First-principles data

| Compound | Case | Functional | Remark | Result |
|---|---|---|---|---|
| vacant O site near the interface of orthorhombic-phase Hf0.5Zr0.5O2(100) on amorphous Al2O3 | interface 1 + 3.3 Å into o-Hf0.5Zr0.5O2, 1 hafnium + 2 zirconium neighbours | TASK | one site in one model; the same calculation in HSE06 missed its lab check | position of the +2/+1 level above the valence-band top of orthorhombic Hf0.5Zr0.5O2 3.35 eV; position of the +1/0 level above the valence-band top of orthorhombic Hf0.5Zr0.5O2 3.89 eV; position of the 0/-2 level above the valence-band top of orthorhombic Hf0.5Zr0.5O2 4.84 eV |
| vacant O site near the interface of orthorhombic-phase Hf0.5Zr0.5O2(100) on amorphous SiO2 | at a depth of 0.7 Å in orthorhombic Hf0.5Zr0.5O2, measured from interface 1 | r2SCAN | one site in one model; a lower state of another sort isn't counted; the same calculation in HSE06 missed its lab check | position of the +2/+1 level above the valence-band top of orthorhombic Hf0.5Zr0.5O2 3.58 eV |